Calculated properties

triclinic LiGeS$_2$ (P-1)
functional: r²SCAN
work of adhesion to Ag(111) by r2SCAN: 0.28 J/m²
energy of the interface with Ag(111) by r2SCAN: 0.84 J/m²
wetting ratio with Ag(111) by r2SCAN: 0.15

melilite-type Ba$_2$ZnGe$_2$O$_7$
functional: r²SCAN
work of adhesion to Ag(111) by r2SCAN: 0.18 J/m²
energy of the interface with Ag(111) by r2SCAN: 1.54 J/m²
wetting ratio with Ag(111) by r2SCAN: 0.10

monoclinic AgIn(SeO$_4$)$_2$ (C2/m)
functional: r²SCAN
work of adhesion to Ag(111) by r2SCAN: 0.62 J/m²
energy of the interface with Ag(111) by r2SCAN: 0.63 J/m²
wetting ratio with Ag(111) by r2SCAN: 0.34

tetragonal ZnBe$_3$Te$_4$ (I-42m), partner: Ag(111)
functional: r²SCAN
work of adhesion to Ag(111) by r2SCAN: 0.39 J/m²
wetting ratio with Ag(111) by r2SCAN: 0.22
energy of the interface with Ag(111) by r2SCAN: 0.91 J/m²